A loss peak (mostly the O-H stretch of OH bonded to Si; the higher in wavenumber of 2 such) in the infrared difference spectrum (after less before, reacting groups only, field normal to the surface, 20 cm-1 line width) of the step O-H* + SiMe3Cl → O-SiMe2Cl* + CH4 on amorphous SiO2 with a surface OH density of 4.1 nm⁻² (supercell cross-section 1.5 nm²) was studied in r²SCAN+rVV10 (remark: not checked against measurements; one small patch, and a learned potential made the glass; the product may have lower forms), where its decrease in IR intensity per cell (single-line equivalent, matched by peak height) equals 60 km/mol.